Task: estimate the TASK result for missing O atom near the interface of amorphous HfO2 with amorphous In3GaZn2O8 (site with 1 Hf, 2 In and 1 Zn neighbors in amorphous In3GaZn2O8, 1.6 Å away from interface 2) (remark: one site in one model; shallow levels aren't counted; includes a wider rearrangement of the stack; a lower structure may be missing).
Answer: equilibrium charge state over the entire bandgap of amorphous In3GaZn2O8 2 e

Q: What does HISS give for oxygen-vacancy–fluorine complex near the interface of an amorphous Al2O3 film on amorphous In3GaZn2O8 (2.6 angstroms inside the In3GaZn2O8 (amorphous) from interface 1) (remark: one site in one model; shallow levels aren't counted)?
A: The equilibrium charge state over the entire bandgap of amorphous In3GaZn2O8 is 1 e.